Ba3Ca4 (I4/mmm) by PET-MAD-S 1.6 (machine-learned potential) (remark: doubtful: it relaxed to a cell whose proportions differ from the given one's by over 8%) => average volume per atom 51.6 Å³/atom
lithium cyanide(010) surface (Pnma), 9.1 Å slab by HSE06 => surface formation energy 0.14 J m⁻²
Hf₂TaS₄Se₂ (P1̄), substitutional Sb impurity at the Se site, site fraction 1/8 by rVV10 (remark: doubtful: the cell isn't fully relaxed) => substitution energy 2.33 eV
beta-germanium nitride, substitutional Cu impurity at the Ge site, site fraction 1/18 by MS0 => total magnetization of the cell 3 μ_B, maximum site-projected spin moment 0.834 μ_B
Sr₂MgNiIn₆ (P3̄m1) by BEEF-vdW => electronic density of states near the Fermi level (within about 0.2 eV) 0.541 states/eV per atom
NaZn₄P₃ (C2/m) by HSE06 => theoretical electronic band gap 1.07 eV
Ge₆SSe₄Te (P1), substitutional I impurity at the Te site, site fraction 1/4 by HSE06 => theoretical widest gap in the density of states around E_F 0.515 eV, theoretical HOMO-LUMO gap 0.000 eV
Ir2RhNiAl4 (P4mm), neutral Ni-on-Ir antisite (8-fold site), 32-atom cell by PBEsol => electronic density of states near the Fermi level (within about 0.4 eV) 0.352 states/eV per atom
Fe₂NiAl₃ (P4/mmm), substitutional Ga impurity at the Al site (next to 6 Al, 4 Fe and 4 Ni), site fraction 1/12 by PBEsol => unit-cell parameter a 2.863 Å, unit-cell parameter c 8.449 Å, average distance from the dopant site to its 14 nearest neighbors 2.632 Å, relative change in volume per atom 0.066 %
ScPd₇Ge₂(100) surface (I4/mmm), 8.0 Å slab by r2SCAN => mean nearest-neighbour distance 2.526 Å, height difference between the highest and lowest nuclei in the film 6.233 Å, minimum interatomic distance 2.447 Å
Na₂BaFeV₂O₈ (P3̄m1) by PBEsol => net spin moment 0.29 μ_B/atom
In₂GaP₂As (P3̄m1), substitutional Se impurity at the As site, site fraction 1/4 by r2SCAN => electronic density of states near the Fermi level (within about 0.4 eV) 0.394 states/eV per atom
ordered Cs₀.₅K₀.₅O₄Br (R3̄m) by LAK => CBM effective mass 0.68 m₀
Nb₂Co(101) surface (I4/mcm), 7.7 Å slab by r2SCAN+rVV10 => surface formation energy 3.02 J m⁻²
TaPd(110) surface (P4/nmm), 11.6 Å slab by LDA => electronic density of states near the Fermi level (within about 0.2 eV) 0.784 states/eV per atom
CrB-type LaGa (Cmcm), (100) surface, 8.9 Å film by HSE06 => work function 2.83 eV